Simulation summary

compound & symmetry & theory & result \\
\hline
BiScTeO6 & P-31c & r²SCAN+rVV10 & electron density-of-states effective mass 0.56 m_e; hole DOS mass 0.64 m_e; minimum CB to CB+1 separation ΔE$_{min}$ around the CBM 0.85 eV; smallest principal value of the conduction-band effective mass tensor 0.51 m_e; effective electron mass m$_n$* in the direction of largest mass 0.77 m_e; abs(E$_c$↑ − E$_c$↓) 0.00 eV \\
BeO & P42/mnm & r²SCAN+rVV10 & electron density-of-states effective mass 0.58 m_e; hole DOS mass 3.55 m_e; minimum CB to CB+1 separation ΔE$_{min}$ around the CBM 3.45 eV; smallest principal value of the conduction-band effective mass tensor 0.55 m_e; effective electron mass m$_n$* in the direction of largest mass 0.61 m_e; abs(E$_c$↑ − E$_c$↓) 0.00 eV \\
Mg$_2$SnGeP$_4$ & I$\bar{4}$, no. 82 & r²SCAN+rVV10 & electron density-of-states effective mass 1.37 m_e; hole DOS mass 0.72 m_e; minimum CB to CB+1 separation ΔE$_{min}$ around the CBM 0.08 eV; smallest principal value of the conduction-band effective mass tensor 0.45 m_e; effective electron mass m$_n$* in the direction of largest mass 0.62 m_e; abs(E$_c$↑ − E$_c$↓) 0.00 eV \\
PbSbO$_2$Cl & Cmcm, no. 63 & r²SCAN+rVV10 & electron density-of-states effective mass 0.33 m_e; hole DOS mass 3.36 m_e; minimum CB to CB+1 separation ΔE$_{min}$ around the CBM 0.57 eV; smallest principal value of the conduction-band effective mass tensor 0.29 m_e; effective electron mass m$_n$* in the direction of largest mass 0.40 m_e; abs(E$_c$↑ − E$_c$↓) 0.00 eV \\
tetragonal lanthanum vanadate & - & r²SCAN+rVV10 & electron density-of-states effective mass 1.24 m_e; hole DOS mass 8.04 m_e; minimum CB to CB+1 separation ΔE$_{min}$ around the CBM 0.65 eV; smallest principal value of the conduction-band effective mass tensor 1.13 m_e; effective electron mass m$_n$* in the direction of largest mass 1.37 m_e; abs(E$_c$↑ − E$_c$↓) 0.00 eV \\
Cd4BeSe5 & I-4 & r²SCAN+rVV10, without spin-orbit coupling, at 300 K & electron density-of-states effective mass 0.13 m_e; hole DOS mass 1.96 m_e \\
CaGeSe2 & R-3m & r²SCAN+rVV10, without spin-orbit coupling, at 300 K & electron density-of-states effective mass 0.35 m_e; hole DOS mass 0.46 m_e \\
cadmium zinc oxide CdZn$_2$O$_3$ & Cc, no. 9 & r²SCAN+rVV10 & electron density-of-states effective mass 0.12 m_e; hole DOS mass 2.77 m_e; minimum CB to CB+1 separation ΔE$_{min}$ around the CBM 4.56 eV; smallest principal value of the conduction-band effective mass tensor 0.13 m_e; effective electron mass m$_n$* in the direction of largest mass 0.14 m_e; abs(E$_c$↑ − E$_c$↓) 0.00 eV \\
bismuth chromite (BiCrO$_3$) & Pnma, no. 62 & r²SCAN+U+rVV10, without spin-orbit coupling, at 300 K & electron density-of-states effective mass 0.69 m_e; hole DOS mass 1.69 m_e \\
silver magnesium indium telluride AgMg$_2$InTe$_4$ & I$\bar{4}$2m, no. 121 & r²SCAN+rVV10, without spin-orbit coupling, at 300 K & electron density-of-states effective mass 0.17 m_e; hole DOS mass 2.56 m_e \\
K$_2$ZnGeO$_4$ & Pca2$_1$, no. 29 & a calculation of effective masses (r²SCAN on HSE06's structure, without spin-orbit coupling) & electron density-of-states effective mass 0.41 m_e; hole DOS mass 15.77 m_e; avg. m$_h$* 40.10 m_e; minimum CB to CB+1 separation ΔE$_{min}$ around the CBM 0.63 eV; smallest principal value of the conduction-band effective mass tensor 0.41 m_e; effective electron mass m$_n$* in the direction of largest mass 0.41 m_e \\
Cd$_4$SeS$_3$ & Pmn2$_1$, no. 31 & a calculation of effective masses (r²SCAN on HSE06+D3's structure, without spin-orbit coupling) & electron density-of-states effective mass 0.15 m_e; hole DOS mass 1.62 m_e; avg. m$_h$* 1.14 m_e; minimum CB to CB+1 separation ΔE$_{min}$ around the CBM 1.46 eV; smallest principal value of the conduction-band effective mass tensor 0.15 m_e; effective electron mass m$_n$* in the direction of largest mass 0.16 m_e \\
BiAuMo2O8 & C2/m & r²SCAN+rVV10 & electron density-of-states effective mass 4.56 m_e; hole DOS mass 3.44 m_e; minimum CB to CB+1 separation ΔE$_{min}$ around the CBM 0.00 eV; smallest principal value of the conduction-band effective mass tensor 1.58 m_e; effective electron mass m$_n$* in the direction of largest mass 4.90 m_e; abs(E$_c$↑ − E$_c$↓) 0.00 eV \\
calcite-type gallium borate & R$\bar{3}$c, no. 167 & r²SCAN+rVV10 & electron density-of-states effective mass 0.67 m_e; hole DOS mass 9.45 m_e; minimum CB to CB+1 separation ΔE$_{min}$ around the CBM 2.07 eV; smallest principal value of the conduction-band effective mass tensor 0.45 m_e; effective electron mass m$_n$* in the direction of largest mass 1.60 m_e; abs(E$_c$↑ − E$_c$↓) 0.00 eV \\
ilmenite-type cadmium metagermanate & - & r2SCAN & electron density-of-states effective mass 0.23 m_e; hole DOS mass 11.22 m_e; minimum CB to CB+1 separation ΔE$_{min}$ around the CBM 4.20 eV; smallest principal value of the conduction-band effective mass tensor 0.22 m_e; effective electron mass m$_n$* in the direction of largest mass 0.24 m_e; abs(E$_c$↑ − E$_c$↓) 0.00 eV \\
LaPS & Pnma & a calculation of effective masses (r²SCAN on HSE06's structure, without spin-orbit coupling) & electron density-of-states effective mass 0.36 m_e; hole DOS mass 4.09 m_e; avg. m$_h$* 2.59 m_e; minimum CB to CB+1 separation ΔE$_{min}$ around the CBM 0.40 eV; smallest principal value of the conduction-band effective mass tensor 0.35 m_e; effective electron mass m$_n$* in the direction of largest mass 0.40 m_e \\
bismuth scandium oxide BiScO$_4$ & Cmmm, no. 65 & r²SCAN+rVV10 & electron density-of-states effective mass 0.27 m_e; hole DOS mass 1.72 m_e; minimum CB to CB+1 separation ΔE$_{min}$ around the CBM 4.41 eV; smallest principal value of the conduction-band effective mass tensor 0.21 m_e; effective electron mass m$_n$* in the direction of largest mass 0.32 m_e; abs(E$_c$↑ − E$_c$↓) 0.00 eV \\
sodium scandium titanium oxide NaScTiO$_4$ & Pmc2$_1$, no. 26 & r²SCAN+rVV10 & electron density-of-states effective mass 6.00 m_e; hole DOS mass 3.57 m_e; minimum CB to CB+1 separation ΔE$_{min}$ around the CBM 0.00 eV; smallest principal value of the conduction-band effective mass tensor 0.85 m_e; abs(E$_c$↑ − E$_c$↓) 0.00 eV; splitting between the lowest and next conduction bands at the conduction band minimum 0.04 eV \\
MgGa$_2$SiN$_4$ & I$\bar{4}$2m, no. 121 & r²SCAN+rVV10, without spin-orbit coupling, at 300 K & electron density-of-states effective mass 0.28 m_e; hole DOS mass 1.87 m_e \\
alpha-NaFeO2-type SrHfN$_2$ & R$\bar{3}$m, no. 166 & r2SCAN & electron density-of-states effective mass 0.77 m_e; hole DOS mass 0.94 m_e; minimum CB to CB+1 separation ΔE$_{min}$ around the CBM 4.58 eV; smallest principal value of the conduction-band effective mass tensor 0.28 m_e; effective electron mass m$_n$* in the direction of largest mass 0.30 m_e; abs(E$_c$↑ − E$_c$↓) 0.00 eV \\
BaY2NiO5 & Immm & r²SCAN+U+rVV10, without spin-orbit coupling, at 300 K & electron density-of-states effective mass 0.78 m_e; hole DOS mass 2.54 m_e \\
tetragonal silicon disulfide & I$\bar{4}$2d, no. 122 & r2SCAN & electron density-of-states effective mass 0.54 m_e; hole DOS mass 3.28 m_e; minimum CB to CB+1 separation ΔE$_{min}$ around the CBM 1.15 eV; smallest principal value of the conduction-band effective mass tensor 0.39 m_e; effective electron mass m$_n$* in the direction of largest mass 0.64 m_e; abs(E$_c$↑ − E$_c$↓) 0.00 eV \\
zinc-blende GeSi & F-43m & r²SCAN+rVV10 & electron density-of-states effective mass 1.20 m_e; hole DOS mass 0.95 m_e; minimum CB to CB+1 separation ΔE$_{min}$ around the CBM 0.31 eV; smallest principal value of the conduction-band effective mass tensor 0.29 m_e; effective electron mass m$_n$* in the direction of largest mass 0.29 m_e; abs(E$_c$↑ − E$_c$↓) 0.00 eV \\
Mg2ZnS3 & Cmc21 & r²SCAN+rVV10, without spin-orbit coupling, at 300 K & electron density-of-states effective mass 0.26 m_e; hole DOS mass 1.82 m_e \\